Computed values

rev-vdW-DF2 predicts that BOC(CF3)(CHC(CF3)(O)) adsorbed on Rh(111) has a shortest B–Rh bond length between adsorbate and surface of 2.06 Å, a shortest C–Rh bond length between adsorbate and surface of 2.08 Å, a shortest O–Rh bond length between adsorbate and surface of 2.20 Å, a d_B–O of the adsorbed species of 1.38 Å, a longest oxygen-carbon bond length in the adsorbate of 1.42 Å and a d_max(C-C) within the adsorbate of 1.53 Å.
PBE0-D3(BJ) gives gaseous Ga(OEt) a total dipole moment of 0.75 D, a HOMO energy level of -7.10 eV, a theoretical HOMO–LUMO gap of 6.11 eV, a vibrational zero-point energy of 181.5 kJ mol⁻¹, a S°(298 K) of 323 J/(mol K) and a harmonic ν̃ of the most intense IR band of 1186 1/cm.
ωB97M-V//ωB97X-D3(BJ) gives the gas-phase ion-pair formation e⁻ + ZnMe2(PH3) → ZnMe(PH3)⁺ + CH3⁻ + e⁻ (remark: not checked against measurements) a thermochemical reaction threshold ΔE(0 K) of 8.42 eV.
HSE06 ΔSCF on r2SCAN+rVV10 geometries predicts that a Zr atom (in C8H25N4Zr; bonded to 4 N, and to O of the surface) of reacted Zr(NMe2)4 (turned into C8H25N4Zr (with H from the slab, on O)) on (0001) surface of α-quartz (SiO₂) with 9.7 geminal silanol groups per nm² (surface coverage 0.70 nm⁻²) (remark: not checked against measurements; other products may be lower; less sure for a transition metal in a compound) has a core-level Zr 3d5/2 binding-energy shift (relative to Zr bonded to 4 N in gaseous Zr(NMe2)4) of 0.39 eV.
transition-state theory on ωB97M(2)//PBE0-D3(BJ) predicts that the gas-phase reaction RuCp(allyl)(CO) + NH3 → Ru(allyl)(NH2)(CO) + CpH (remark: not checked against measurements; the saddle lies below the separated products; the barrier from the reactants' complex may be much higher) has a log10 of the reaction frequency per molecule (s⁻¹) in 100 Pa of co-reactant at 200 °C of -19.4, a log10 of the reaction frequency per molecule (s⁻¹) in 100 Pa of co-reactant at 300 °C of -15.6 and a log10 of the reaction frequency per molecule (s⁻¹) in 100 Pa of co-reactant at 400 °C of -12.9.
LAK on r2SCAN geometries predicts that the F-43m InAs host with oxygen incorporated at 3.12% of the arsenic lattice positions (5.6×10²⁰ cm⁻³) (regular array of uncharged dopant atoms, r2SCAN+rVV10-optimized cell of the undoped host, spin-orbit effects omitted) (remark: not checked against measurements; its carriers are neither clearly free nor bound) has a dopant-induced VB edge shift (host-core reference) of -0.059 eV, a retained spectral weight at the valence band maximum (VBM) of 92 % and an O character of the VBM of 0.9 %.
HSE06 on r2SCAN geometries gives P-substituted 4H-SiC (P63mc, dopant concentration 7.6×10²⁰ cm⁻³, 1.56% of C positions) (periodic supercell, dopant charge state q = 0, h site next to 4 Si, undoped r2SCAN cell parameters, site point group 3m, SOC not included) (remark: not checked against measurements; another form is close in energy, and other methods may prefer it) a dopant-induced VB edge shift (host-core reference) of -0.002 eV, a retained spectral weight at the valence band maximum (VBM) of 98 %, a P character of the VBM of 2.4 %, a doping-induced conduction band edge shift (aligned at the host cores) of -0.099 eV, a spectral weight retained by the conduction band edge of 94 % and an atom-projected weight of P at the conduction band edge E_C of 1.8 %.
LAK with a full core hole on r2SCAN geometries gives an O atom (neighbours Ga at 1.84 Å (which has 4 O), Ga at 1.91 Å (3 O), In at 2.16 Å (6 O); 3.09 Å from the defect) at an O vacancy (charge 0; the missing O was bonded to 2 In, 1 Ga and 1 Zn; nearest metals Ga at 1.7 Å, Zn at 1.7 Å, In at 2.5 Å, In at 3.0 Å and Ga at 3.5 Å) in a-In–Ga–Zn–O with cation ratio In:Ga:Zn = 5:1:3 (remark: such values missed their lab check; a learned potential made the glass) an O K-edge XANES onset shift (same atom, with defect minus without) of -0.17 eV and an O K-edge XAS centroid shift vs. the same atom in the defect-free structure of 0.05 eV.
HISS + transition-state theory with r2SCAN prefactors predicts that missing oxygen atom in amorphous In-Ga-Zn oxide with In, Ga and Zn in the atomic ratio 1:3:6 (154-atom model no. 1) (remark: a learned potential made the glass; not checked against measurements) has a log10 D (cm²/s) at 100 °C, q = +2 of -28.3, a log10 D (cm²/s) at 200 °C, q = +2 of -22.5, a log10 D (cm²/s) at 300 °C, q = +2 of -18.8 and a log10 D (cm²/s) at 400 °C, q = +2 of -16.2.
scalar-relativistic PBE0 gives a free pair of neutral vanadium and bismuth atoms (lowest state found, referenced to the free atoms) (remark: not checked against measurements) an interaction energy ΔE_int at 0.7 Å of 789.6 eV, an interaction energy ΔE_int at 0.8 Å of 475.9 eV and an interaction energy ΔE_int at 0.9 Å of 301.5 eV.
r2SCAN ΔSCF on r2SCAN+rVV10 geometries predicts that a Si atom (bonded to N and 3 C) of intact adsorbed SiMe3(NEt2) on uncovered (0001) face of ruthenium (surface coverage 0.99 nm⁻²) (remark: its lab check passed, but had no case like this; the hole is probably overscreened in this small cell) has a Si 2p3/2 binding energy (referenced to the Fermi level, calibrated to one measured line) of 101.13 eV.
optB88-vdW//PBE0-D3(BJ) gives the gas-phase reaction Al(Me-amd)I2 → Al(Me-amd)I + I (Me-amd: N,N'-dimethylacetamidinate) (remark: not checked against measurements) a reaction enthalpy at 298 K of 338.4 kJ mol⁻¹.